Simulation summary

With PBE0-D3(BJ)//ωB97X-D3(BJ), we obtain for the gas-phase oxidative addition Pt(CH3)2(cod) + SiH2Cl2 → Pt(SiH2Cl)(CH3)2(cod)Cl (cod: 1,5-cyclooctadiene) (remark: the same calculation in ωB97M-V missed its lab check on transition metals' reaction enthalpies) a ΔH_rxn at 298 K of 26.6 kJ mol⁻¹.

With r²SCAN-D4//ωB97X-D3(BJ), we obtain for the gas-phase reaction MoOF4 + Si(NH2)4 → Mo(NHSi(NH2)3)(OH)F4 (second reactant: a molecular model of an amino group; surface modeled: silicon nitride) (remark: not checked against measurements; the new group bends back onto the metal, which a surface may not allow; a species has a lower, rearranged form) a ΔH_rxn at 298 K of 20.5 kJ mol⁻¹.

With PW6B95-D3(BJ)//ωB97X-D3(BJ), we obtain for the reaction of Ga(C2H5)2F with HF to form Ga(C2H5)F2 and C2H6 in the gas phase a ΔH_rxn at 298 K of -110.4 kJ mol⁻¹.

Calculations on the metathesis reaction GaF3 + GeH4 → GaHF2 + GeH3F in the gas phase with CCSD(T)//ωB97X-D3(BJ) (remark: not checked against measurements) yield a ΔH_rxn at 298 K of 4.5 kJ mol⁻¹.

With PW6B95-D3(BJ)//ωB97X-D3(BJ), we obtain for the metathesis reaction CuI + AlH(CH3)2 → CuH + Al(CH3)2I in the gas phase (remark: not checked against measurements) a ΔH_rxn at 298 K of 4.6 kJ mol⁻¹.

Calculations on the gas-phase abstraction Pt(MeCp)(CH3)3 + F → Pt(cyclo[C(CH2)CHCHCHCH])(CH3)3 + HF with ωB97M-V//ωB97X-D3(BJ) (remark: this method missed its lab check on transition metals' reaction enthalpies) yield a ΔH_rxn at 298 K of -173.6 kJ mol⁻¹, a Gibbs free energy of the products relative to the reactants at 100 °C and 1 bar of -180.3 kJ mol⁻¹, a Gibbs free energy of the products relative to the reactants at 200 °C and 1 bar of -182.8 kJ mol⁻¹, a Gibbs free energy of the products relative to the reactants at 300 °C and 1 bar of -185.5 kJ mol⁻¹ and a Gibbs free energy of the products relative to the reactants at 400 °C and 1 bar of -188.4 kJ mol⁻¹.

Calculations on the gas-phase protolysis GeH4 + HBr → GeH3Br + H2 with CCSD(T)//ωB97X-D3(BJ) yield a ΔH_rxn at 298 K of -59.1 kJ mol⁻¹.

With CCSD(T)//ωB97X-D3(BJ), we obtain for the reaction of Zr(NH2)2F2 with NH3 to form Zr(NH2)3F and HF in the gas phase (remark: the same calculation in ωB97M-V missed its lab check on transition metals' reaction enthalpies) a ΔH_rxn at 298 K of 110.4 kJ mol⁻¹.